[HSE06 hybrid DFT] ScCu2GaO4 (P312): calculated band gap = 3.1 eV
[Stillinger-Weber (force field)] Hg₆ZnSeTe₆ (R3m): volume = 32 Å³ per atom